DFT results

With PBE, we obtain for hexagonal ordered Ge1.5Sn1.5N4 (P-6) a volume per atom of 14.7 A^3/atom.
With r2SCAN, we obtain for Zr2HfO6 (I4/mmm) (at 6 GPa) a volume per atom of 10.6 A^3/atom.
With PBEsol, we obtain for marcasite-type CoSb2 (-1% uniaxial strain along [010]) a volume per atom of 19.5 A^3/atom.
Calculations on hexagonal ScInO3 (P63/mmc) with PBE yield a volume per atom of 13.2 A^3/atom.